Simulation summary

BaPb2V6O18 (C2) by N12 => electron effective mass m* 3.37 m_e
GaAl4N5 (Immm) by DFT-r2SCAN => hole eff. mass (directional harmonic avg.) 0.664 m_e
cubic Ru3TaB (Pm-3m) by DFT-PBEsol => intrinsic resistivity at 300 K 14.7 uOhm cm
monoclinic CaSr2BaTe4 (P2/m) by rev-vdW-DF2 => wavenumber of the lowest-lying optical phonon at the Brillouin zone centre (negative if imaginary) 46.45 cm-1
orthorhombic Lu3LaTe4F4 (Imm2) by DFT-r2SCAN (remark: doubtful) => static εr 26.3
tetragonal Th4N4I3Br (I4mm) by DFT-r2SCAN => static εr 17.3
tetragonal TiAu2Li2S4 (I-42m) by DFT-PBEsol => compression modulus 38 GPa
rhombohedral AlW3Zr2 (R-3m) by SevenNet-0 (machine-learned potential) => wavenumber of the lowest-lying optical phonon at the Brillouin zone centre (negative if imaginary) 69.68 cm-1
tetragonal GaAgMg2Se4 (I-42m), [100], [001] shear strain component = +2.25% by DFT-HSE06 => calculated band gap Eg 2.46 eV
orthorhombic Al2Ru (Fddd), at 4 GPa by DFT-PBEsol => maximum first-shell bond length around ruthenium 2.697 Å, relative change in volume ΔV/V0 -2.104 %
pyrite-type MgSe2 by DFT-PBEsol => isotropic Poisson ratio (VRH) 0.267, aggregate compressional wave velocity VP 4.569 km s⁻¹, polycrystalline transverse sound velocity 2.576 km s⁻¹, Debye temperature from elastic constants 304.0 K
hexagonal SnCuSc (P6_3mc) by PET-MAD-S 1.6 (machine-learned potential) => volume per atom 19.0 Å³/atom
SrLaNi2N2 (P-4m2) by DFT-PBEsol => elastic stiffness constant C13 64.74 GPa, elastic stiffness constant C33 171.6 GPa, elastic stiffness constant C44 39.93 GPa, maximum site-projected spin moment 0.115 Bohr magnetons, isotropic Poisson ratio (VRH) 0.316, aggregate compressional wave velocity VP 5.344 km s⁻¹
TiRh7 (Fm-3m), +2% biaxial strain in the (001) plane by GFN1-xTB (tight binding) => total energy per atom referenced to zero strain 10.31 meV/atom, average in-plane stress (tensile positive) 5.303 GPa
monoclinic Sc3YO8 (Cm), (010)-plane biaxial strain: -0.8% by DFT-PBEsol => calculated lowest direct band-gap energy E_dir 3.591 eV
trigonal Pt2ZrS2Se4 (P3m1), [11-20], [1-100] shear strain component = +3% by vdW-DF2 (remark: doubtful: the gap is so narrow that the bands may be crossed or inverted) => calculated lowest direct band-gap energy E_dir 0.555 eV
triclinic ScTeSe (P1) by PET-OMat-S (machine-learned potential) => highest Γ-point phonon frequency of the simulation cell 238.1 cm-1, enthalpy of mixing ΔH_mix from the Immm end members ScTe2 and ScSe2 22.31 meV/atom
cubic ZnSr4 (Pm-3m) by DFT (LDA) => enthalpy of formation 0.02 eV/atom
W3MoS3Se5 (P3m1), at 1.5 GPa by PET-MAD-S 1.6+D3(BJ) (machine-learned potential) => volume per atom 19.0 Å³/atom
trigonal AlScYN3 (P3m1), ε_[1-100] = -0.8%, uniaxial by SCAN0 => calculated band gap Eg 2.31 eV
trigonal Ge2Sn4Se5Te (P3m1), (11-20)-plane biaxial strain: -1.5% by DFT-r2SCAN => volume per atom 26.7 Å³/atom
tetragonal Zn2MgS2Se (I-4m2), [110], [001] shear strain component = +2.25% by DFT-HSE06 => calculated band gap Eg 3.13 eV
orthorhombic Al2V6C (Immm) by PET-OMat-S (machine-learned potential) (remark: doubtful) => enthalpy of formation -0.27 eV/atom
monoclinic BiCoS4 (C2/m) by r2SCAN+rVV10 => average of the 6 shortest interatomic distances from the Bi site 2.645 Å